Calculated properties

Compound  Symmetry  Case  Theory  Remark  Result
Ti3Fe2Ga  P4/mmm  -  optB88-vdW  -  density of states within about 0.2 eV of the Fermi level 0.684 states/eV per atom
tetragonal CeRh2B2C(100) surface  I4/mmm, tetragonal  5.7 Å film  PBEsol  doubtful: the average over energy may be far from the value at the Fermi level itself, and can even change the other way  density of states within about 0.2 eV of the Fermi level 1.764 states/eV per atom
trigonal Pt7Ni2(11-20) surface  P-31m, trigonal  9.4 Å film  HSE06  -  density of states within about 0.2 eV of the Fermi level 0.419 states/eV per atom; spin polarisation near the Fermi level -17.91 %; largest spin moment on one atom 1.529 μB
Zr5CN4  Immm  (010) surface, 6.9 Å film  PBEsol  doubtful  density of states within about 0.2 eV of the Fermi level 0.254 states/eV per atom
tetragonal MgPt2Al(100) surface  I4/mmm, tetragonal  4.1 Å film  r2SCAN  doubtful  density of states within about 0.2 eV of the Fermi level 0.478 states/eV per atom
tetragonal Zr2Sn(100) surface  P4/nmm, tetragonal  8.1 Å film  PBEsol  -  density of states within about 0.2 eV of the Fermi level 1.306 states/eV per atom
LaPt  Fm-3m  (110) surface, 16.8 Å film  rev-vdW-DF2  -  density of states within about 0.2 eV of the Fermi level 0.596 states/eV per atom
NiSbTe  P213  (001) surface, 6.3 Å film  N12  -  density of states within about 0.2 eV of the Fermi level 0.810 states/eV per atom
trigonal ordered ZrSb0.5As0.25P0.25(11-20) surface  P-3m1, trigonal  7.7 Å film  vdW-DF-C09  -  density of states within about 0.2 eV of the Fermi level 0.608 states/eV per atom
ScPd  -  thin (110)-oriented layer, about 9 Å thick, with Hf for the outermost Sc  mBEEF  -  density of states within about 0.2 eV of the Fermi level 0.812 states/eV per atom
monoclinic CoCu4Al5  C2/m, monoclinic  -  SG4  -  density of states within about 0.2 eV of the Fermi level 0.334 states/eV per atom
tetragonal Ti2Nb(001) surface  I4/mmm, tetragonal  13.1 Å film  r2SCAN+SOC  -  density of states within about 0.2 eV of the Fermi level 1.723 states/eV per atom
GaSn2Sb  I-42d  (110) surface, 9.0 Å film  PBEsol  doubtful  density of states within about 0.2 eV of the Fermi level 0.191 states/eV per atom
tetragonal RhPdZnGa(110) surface  P4mm, tetragonal  6.4 Å film  HSE12  -  density of states within about 0.2 eV of the Fermi level 0.228 states/eV per atom
monoclinic La5Ga2(100) surface  C2/c, monoclinic  8.0 Å film  PBEsol  -  density of states within about 0.2 eV of the Fermi level 1.332 states/eV per atom
trigonal Zr2CuZn6(10-10) surface  P-3m1, trigonal  9.3 Å film  HSE06  -  density of states within about 0.2 eV of the Fermi level 0.463 states/eV per atom